{"compound": "BaGa4Sb2O12", "space_group": "No. 87", "method": "DFT-r2SCAN", "Eg (r2SCAN, no SOC) [eV]": 3.43}
{"compound": "MnRh2Ir", "space_group": "I-4m2", "method": "DFT-r2SCAN", "magnetization M [Bohr magnetons per atom]": 0.00}
{"compound": "RbAgTeCl6", "space_group": "No. 149", "method": "r2SCAN+rVV10 shifted to the HSE06 gap", "no(589 nm)": 2.02, "real part of the refractive index for E ∥ c at 589 nm": 1.95}
{"compound": "CuAg4Ga4", "space_group": "No. 139", "method": "DFT-r2SCAN", "occupation n_4p per Ga atom": 2.3, "occupied Ga 4p band center relative to the Fermi level [eV]": -4.09}
{"compound": "Sr2Pd2Ga", "space_group": "No. 15", "method": "DFT-r2SCAN", "width of the energy range where the principal components of Re ε differ in sign [eV]": 0.00, "average interband contribution to Im(ε) in the 800–2500 nm range": 39}
{"compound": "RbCoF3", "space_group": "No. 63", "method": "r2SCAN+U", "second-order elastic constant C11 [GPa]": 103, "second-order elastic constant C12 [GPa]": 41.6, "second-order elastic constant C13 [GPa]": 44.6, "second-order elastic constant C22 [GPa]": 103, "second-order elastic constant C23 [GPa]": 44.4, "second-order elastic constant C33 [GPa]": 116}
{"compound": "BiFeTaO6", "space_group": "No. 102", "method": "r2SCAN+U", "density of states at the Fermi energy [per eV per atom]": 0.062}
{"compound": "Zr2TaRu5B2", "space_group": "No. 127", "method": "DFT-r2SCAN", "mean Zr Bader volume [Å^3]": 12.4, "mean Ta Bader volume [Å^3]": 13.1, "mean Ru Bader volume [Å^3]": 16.8, "mean B Bader volume [Å^3]": 8.0}